Calculated properties

- Ti4MoCN4 (space group I4/mmm): DFT-PBEsol calculated density 6.22 g/cm3, ΔE vs. competing phases 80 meV/atom, density of states at the Fermi energy 0.39 per eV per atom
- RuRh₃ intermetallic (space group R-3m, no. 166): DFT-PBEsol calculated density 12.64 g/cm3, ΔE vs. competing phases 13 meV/atom, density of states at the Fermi energy 1.17 per eV per atom
- ErMn₄Fe₂Sn₆ intermetallic (space group Cmm2, no. 35): DFT-r2SCAN calculated density 8.32 g/cm3, ΔE vs. competing phases 17 meV/atom, density of states at the Fermi energy 0.48 per eV per atom
- Ge3Ir2Te3 (space group R-3): r²SCAN+rVV10 calculated density 9.03 g/cm3, energy of cohesion 4.73 eV atom⁻¹
- copper zinc hafnium telluride Cu₂ZnHfTe₄ (space group P-42m, no. 111): r²SCAN+rVV10 calculated density 6.71 g/cm3, ΔE vs. competing phases 50 meV/atom, energy of cohesion 3.82 eV atom⁻¹
- W3Mn (space group Fm-3m): r²SCAN+rVV10 calculated density 16.80 g/cm3, ΔE vs. competing phases 162 meV/atom, energy of cohesion 7.00 eV atom⁻¹, density of states at the Fermi energy 0.62 per eV per atom
- GeAs₃ (space group R-3m, no. 166): DFT-r2SCAN calculated density 5.04 g/cm3, ΔE vs. competing phases 44 meV/atom, density of states at the Fermi energy 0.11 per eV per atom
- Ca₂TaNbO₄F₂ (space group Ima2, no. 46): DFT-r2SCAN calculated density 5.98 g/cm3, ΔE vs. competing phases 16 meV/atom, energy of cohesion 6.48 eV atom⁻¹